| Crystal | Space group | System | Functional | Work function [eV] |
|---|---|---|---|---|
| Mg3Pt3Au2B(20-3) surface | C2/m | - | r2SCAN meta-GGA | 4.20 |
| HfTi2Ni2(10-1) surface | C2/m | spin-restricted | r2SCAN meta-GGA | 3.42 |
| WTc3(0001) surface | P63/mmc | - | r2SCAN meta-GGA | 4.70 |
| TaAu2(001) surface | Cmcm | - | r2SCAN meta-GGA | 4.91 |